Calculated properties

Ta5Ge3 in #140 by DFT (r2SCAN) -> heat of formation -0.40 eV/atom
KCu2O4 in #69 by DFT (r2SCAN) -> heat of formation -0.77 eV/atom
Ba2IrZn3As4 in C2/m by DFT-PBE -> heat of formation -0.57 eV/atom
BaSnN2 in #122 by DFT (r2SCAN) -> heat of formation -0.44 eV/atom
Li3Ge in #187 by DFT-PBE -> heat of formation -0.34 eV/atom
ordered K0.5Na0.5F in #227 by r²SCAN+rVV10 -> heat of formation -2.94 eV/atom
Sr2SmNbO6 in #14 by DFT (r2SCAN) -> heat of formation -3.33 eV/atom
ThSnPo in #129 by r²SCAN+rVV10 -> heat of formation -0.95 eV/atom
Ac2CuIn in #123 by DFT (r2SCAN) -> heat of formation -0.30 eV/atom
MgGe2Se3 in #164 by DFT (r2SCAN) -> heat of formation -0.54 eV/atom
CuPS in #62 by hybrid DFT (HSE06) -> heat of formation -0.31 eV/atom
NaCuCl3 in #62 by DFT (r2SCAN) -> heat of formation -1.26 eV/atom
Co6Zn in #148 by DFT (r2SCAN) -> heat of formation 0.03 eV/atom
ScAlCO in #166 by DFT (r2SCAN) -> heat of formation -1.92 eV/atom
Tl2Ba4Cu2O9 in #47 by DFT (r2SCAN) -> heat of formation -1.80 eV/atom
CoFeSiO4 in Imma by r²SCAN+U -> heat of formation -2.12 eV/atom
Ta2Cu3Ga in #194 by DFT-PBE -> heat of formation -0.05 eV/atom
YCo3Ni2 in #191 by DFT-PBEsol -> heat of formation -0.18 eV/atom
CuMn4AsTe3 in #17 by r²SCAN+rVV10 -> heat of formation -0.41 eV/atom
Ba2BiO in #87 by DFT-PBE -> heat of formation -1.79 eV/atom
Ba2Mg2Sb2Se in #166 by DFT-PBE -> heat of formation -1.16 eV/atom
GdMoC2 in #194 by DFT (LDA) -> heat of formation -0.27 eV/atom
Be4BAs in #141 by DFT (r2SCAN) -> heat of formation -0.03 eV/atom
LuCdAl in #186, spin polarisation off by DFT (r2SCAN) -> heat of formation -0.38 eV/atom